First-principles data

Within PBEsol on r2SCAN geometries, vacancy-mediated Li diffusion in hafnium(IV) carbide (HfC) (#225) (on Hf's site, paired with a vacancy of Hf) (remark: not checked against measurements; activation energies built on it missed their lab check) is found to have a migration barrier in all three dimensions of 5.24 eV and a peak energy of the highest impurity–vacancy exchange step, measured from the most strongly bound impurity–vacancy pair of 2.49 eV.
Within r2SCAN, diffusion of the pair of substitutional Cl and a vacancy on Al sites along the coincidence interface of Al3Sc(111) with Ru(0001) (matched at 3:13 surface cells, rotated by 16.1°, Ru strained by 2.7% and 2.7%) (remark: this method missed its lab check; an idealized interface) is found to have a migration barrier E$_m$, [10$\bar{1}$] direction of 2.18 eV, a migration barrier E$_m$, [$\bar{1}$2$\bar{1}$] direction of 2.18 eV, a lowest-direction migration energy relative to bulk of 0.58 eV and a migration barrier in the easiest direction minus the bulk's, plus the segregation energy of -0.68 eV.
Within RPBE on r2SCAN geometries, vacancy-mediated Ge diffusion in zirconium(III) nitride (ZrN) (#225) (on N's site, paired with a vacancy of N) (remark: not checked against measurements; activation energies built on it missed their lab check) is found to have a migration barrier in all three dimensions of 3.19 eV and a peak energy of the highest impurity–vacancy exchange step, measured from the most strongly bound impurity–vacancy pair of 3.19 eV.
Within RPBE, diffusion of the pair of substitutional Ti and a vacancy on Al sites along the coincidence interface of Al3Sc(111) with Ti-terminated TiN(111) (matched at 1:4 surface cells, rotated by 0°, TiN strained by -3.4% and -3.4%) (remark: the same calculation in r2SCAN missed its lab check; an idealized interface; not relaxed in its magnetic state) is found to have a migration barrier E$_m$, [10$\bar{1}$] direction of 1.12 eV, a migration barrier E$_m$, [$\bar{1}$2$\bar{1}$] direction of 1.12 eV, a lowest-direction migration energy relative to bulk of 0.11 eV and a migration barrier in the easiest direction minus the bulk's, plus the segregation energy of 0.31 eV.
Within PBEsol, diffusion of the pair of substitutional C and a vacancy on N sites along the Σ5 (310)[001] symmetric tilt grain boundary in rock-salt TiN (remark: not checked against measurements) is found to have a migration barrier E$_m$, [001] direction of 3.30 eV, a migration barrier E$_m$, [1$\bar{3}$0] direction of 3.44 eV, a lowest-direction migration energy relative to bulk of -1.12 eV and a migration barrier in the easiest direction minus the bulk's, plus the segregation energy of -1.59 eV.
Migration of the Na interstitial in ruthenium monosilicide (RuSi) (#221) was studied in RPBE on r2SCAN geometries (remark: not checked against measurements), where its migration barrier in all three dimensions equals 2.96 eV and its dissolution energy of Na at the rate-limiting saddle point (reference: bulk sodium) equals 10.16 eV.
Migration of the Ni interstitial in niobium(III) nitride (NbN) (#187) was studied in RPBE on r2SCAN geometries (remark: not checked against measurements), where its E$_m$ in the (001) plane equals 3.61 eV, its upper-bound activation energy for migration in three dimensions equals 3.78 eV and its dissolution energy of Ni at the rate-limiting saddle point (reference: bulk nickel) equals 9.36 eV.
Within RPBE on r2SCAN geometries, Cd migration by the vacancy mechanism in Mo3Al (Pm-3n) (on Mo's site, paired with a vacancy of Mo) (remark: not checked against measurements; an upper bound; activation energies built on it missed their lab check) is found to have an activation energy for migration in the [010] direction of 3.75 eV, an upper-bound activation energy for migration in three dimensions of 4.18 eV and a peak energy of the highest impurity–vacancy exchange step, measured from the most strongly bound impurity–vacancy pair of 2.41 eV.
Within HSE06, Sn migration by the interstitial mechanism in cubic Sc2O3 (Ia-3) (path: the lowest for long-range travel, charge +4) (remark: not checked against measurements) is found to have a migration energy barrier of 2.49 eV.
Within PBEsol on r2SCAN geometries, Au migration by the vacancy mechanism in Mo3Si (Pm-3n) (on Mo's site, paired with a vacancy of Mo) (remark: not checked against measurements; an upper bound; activation energies built on it missed their lab check) is found to have an activation energy for migration in the [010] direction of 3.32 eV, an upper-bound activation energy for migration in three dimensions of 3.63 eV and a peak energy of the highest impurity–vacancy exchange step, measured from the most strongly bound impurity–vacancy pair of 1.80 eV.
Vacancy-mediated Y diffusion in Al$_3$Ru$_2$ (#139) (on Al's site, paired with a vacancy of Al) was studied in RPBE on r2SCAN geometries (remark: not checked against measurements; an upper bound; activation energies built on it missed their lab check), where its E$_m$ in the (001) plane equals 1.58 eV, its upper-bound activation energy for migration in three dimensions equals 3.54 eV and its peak energy of the highest impurity–vacancy exchange step, measured from the most strongly bound impurity–vacancy pair equals 0.32 eV.
Within RPBE on r2SCAN geometries, migration of the Ir interstitial in titanium disilicide (TiSi$_2$) (#63) (axes a < c < b) (remark: not checked against measurements) is found to have an E$_m$ in the (010) plane of 3.07 eV, an upper-bound activation energy for migration in three dimensions of 4.09 eV and a dissolution energy of Ir at the rate-limiting saddle point (reference: bulk iridium) of 3.63 eV.